First-principles data

formula; symmetry; case; method; remark; result
Rb2SbF5; #63; -; PBEsol; doubtful; hole mass (harmonic mean over directions) 7.572 m_e
InGaSTe; #160; nanosheet, 3-layer; LDA; -; hole mass (harmonic mean over directions) 2.009 m_e
FrAgS; Cmcm; -; TASK; -; hole mass (harmonic mean over directions) 1.273 m_e
InSbSe; #6; nanosheet, thickness 1 layer; PBEsol+D3; -; hole mass (harmonic mean over directions) 3.334 m_e
RaPtBr3Cl3; #8; -; PBEsol; -; "hole mass (harmonic mean over directions) 1.480 m_e; energy of mixing from RaPtCl6 and RaPtBr6 in the R-3m structure 7.614 meV/atom"
AgLiCdSiSeS3; P1; -; PBEsol; doubtful; hole mass (harmonic mean over directions) 0.915 m_e
BaSeAs2O8; C2/m; -; BLYP+D3; doubtful; hole mass (harmonic mean over directions) 2.155 m_e
SnZrBr6; #12; -; HISS+SOC; doubtful; hole mass (harmonic mean over directions) 0.423 m_e
In2Al3P3As2; #44; -; LDA; -; hole mass (harmonic mean over directions) 0.205 m_e
ordered In0.875Ga0.125Se; #8; nanosheet, 2-layer; r²SCAN+D3(BJ)-ATM; -; hole mass (harmonic mean over directions) 2.938 m_e
Na4H4Cl5F3; #8; -; r²SCAN; doubtful; hole mass (harmonic mean over directions) 2.135 m_e
Pb6S2SeTe3; #12; -; r²SCAN; doubtful; hole mass (harmonic mean over directions) 0.135 m_e
Ga2SeS; R3m; sheet, 1 layer; LDA; -; hole mass (harmonic mean over directions) 3.027 m_e
Ga2Al3Sb4P; #8; -; r²SCAN; -; "hole mass (harmonic mean over directions) 0.163 m_e; energy of mixing from Ga2Al3Sb5 and Ga2Al3P5 in the Cm structure 38.64 meV/atom"
MgAl2GeN4; I-42m; -; LDA; doubtful; hole mass (harmonic mean over directions) 0.714 m_e
ordered Ba0.75Ca0.25Te; #65; -; PBEsol; -; hole mass (harmonic mean over directions) 0.344 m_e
ordered SrTe0.5Se2.5; #35; -; PBEsol; -; "hole mass (harmonic mean over directions) 0.448 m_e; median energy of the optical transitions 2.893 eV; energy of mixing from SrTe3 and SrSe3 in the P-421m structure -30.77 meV/atom"
NaLa2TlSe3S; #6; -; PBEsol; -; "hole mass (harmonic mean over directions) 0.368 m_e; shear modulus (Hill average) 20.17 GPa; Young's modulus (Hill average) 51.53 GPa; highest zone-centre vibration of the computed cell 211.0 cm⁻¹; energy of mixing from NaLa2TlSe4 and NaLa2TlS4 in the P2/m structure -0.820 meV/atom; Poisson's ratio (Hill average) 0.278"
Ga4AlP3As2; R3m; -; PBEsol; -; "hole mass (harmonic mean over directions) 0.168 m_e; shear modulus (Hill average) 47.55 GPa; Young's modulus (Hill average) 118.8 GPa; elastic constant C11 151.0 GPa; elastic constant C12 47.59 GPa"
Bi3SbV4O16; P2; -; r²SCAN; doubtful: two programs disagree under PBEsol; hole mass (harmonic mean over directions) 1.363 m_e
HfZrSn2S8; #12; -; PBEsol; -; "hole mass (harmonic mean over directions) 0.341 m_e; energy of mixing from ZrSnS4 and HfSnS4 in the Imma structure 0.137 meV/atom"
Ba2PI; #166; -; vdW-DF3-opt2; doubtful; hole mass (harmonic mean over directions) 1.608 m_e
K4Pt2Te3Se; #8; -; MS-PBEl; -; "hole mass (harmonic mean over directions) 1.572 m_e; energy of mixing from K2PtTe2 and K2PtSe2 in the Immm structure 9.365 meV/atom"
BeHg3S4; #215; -; MGGAC; -; hole mass (harmonic mean over directions) 0.927 m_e